Zr in place of one Si atom 0.5 Å below the Si-terminated tetragonal MoSi2(112) surface, Zr relaxes off the site by BEEF-vdW on rescaled rev-vdW-DF2 geometries (remark: the same calculation in rev-vdW-DF2 missed its lab check on pure metals) -> ΔE_sub (Zr from Zr(s), Si to Si(s)) -0.23 eV, solute segregation energy (zero at the corresponding site 4.4 Å deep, negative where this site is more stable) -1.57 eV
Ir in place of one Si atom 0.6 Å below the Si-terminated C54-TiSi2(111) surface, axes a < b < c, Ir relaxes off the site by RPBE on rescaled rev-vdW-DF2 geometries (remark: the same calculation in rev-vdW-DF2 missed its lab check on pure metals; the clean surface is partly reconstructed; metastable, as a structure with a displaced host atom lies lower) -> ΔE_sub (Ir from Ir(s), Si to Si(s)) 0.29 eV, solute segregation energy (zero at the corresponding site 4.4 Å deep, negative where this site is more stable) -0.15 eV
Ir(111) with one top-layer Ir atom replaced by H, H sits at the side of the vacancy, whose formation is included by RPBE on rescaled rev-vdW-DF2 geometries (remark: the same calculation in rev-vdW-DF2 missed its lab check on pure metals) -> substitution energy (H taken from gaseous ½ H2, Ir returned to solid Ir) 1.07 eV, solute segregation energy (zero at the corresponding site 4.4 Å deep, negative where this site is more stable) -0.95 eV
single Ta_Si defect 0.4 Å beneath the Si-terminated TaSi2(10-12) surface by BEEF-vdW on rescaled rev-vdW-DF2 geometries (remark: the same calculation in rev-vdW-DF2 missed its lab check on pure metals) -> ΔE_sub (Ta from Ta(s), Si to Si(s)) 1.89 eV, solute segregation energy (zero at the corresponding site 4.2 Å deep, negative where this site is more stable) 0.06 eV